DFT results

compound; system; functional; share of the lattice thermal conductivity that is tunnelling between modes at 300 K by the Boltzmann equation in r2SCAN, with one element's mass changed [%]; share of the heat-carrying phonons' scattering that is by four-phonon collisions at 300 K by the Boltzmann equation in r2SCAN, with one element's mass changed [%]; free path beyond which half of the heat is carried at 300 K by the Boltzmann equation in r2SCAN, with one element's mass changed [nm]; lattice thermal conductivity along a at 300 K by the Boltzmann equation in r2SCAN, with one element's mass changed [W/(m K)]; lattice thermal conductivity along b at 300 K by the Boltzmann equation in r2SCAN, with one element's mass changed [W/(m K)]; lattice thermal conductivity along c at 300 K by the Boltzmann equation in r2SCAN, with one element's mass changed [W/(m K)]
CuAu-ordered GaAlN₂; temperature: 300, mass of: Al, mass: 69.7; Boltzmann equation in r2SCAN, with Al's mass set to 69.7; 0.02; 5.8; 243.4; 229.23; 229.23; 213.70